First-principles data

formula  case  functional  remark  theoretical band gap (counting any defect levels) [eV]
Y-doped antipolar orthorhombic Pbca Hf0.5Zr0.5O2 with 6.25% Y on the cation sites and 1.56% charge-compensating O vacancies on the O sites  coherent with the (001) plane of the polar phase at +1% biaxial strain, in its own most stable orientation, one SQS supercell (Hf15Zr15Y2O63)  HSE06 on r2SCAN+rVV10 geometries  not checked against measurements  5.07
polar orthorhombic (space group No. 29, Pca2_1) HfO2 containing W on 6.25% of cation sites and compensating cation-site vacancies on 3.12% of cation sites  relaxed lattice parameters and positions (zero stress), one Hf29W2O64 SQS, no configurational averaging  HSE06 hybrid DFT  not checked against measurements  3.92
tetragonal ZrO2:In,Ta (P42/nmc, 3.12% In and 3.12% Ta relative to all cations)  relaxed lattice parameters and positions (zero stress), one Zr30InTaO64 SQS, no configurational averaging  r2SCAN meta-GGA  not checked against measurements  4.45
wurtzite GaN with Sc on 41.7% of the cation sites  stress-free, one quasi-random Ga28Sc20N48 cell  HSE06 hybrid DFT  this method missed its lab check  3.81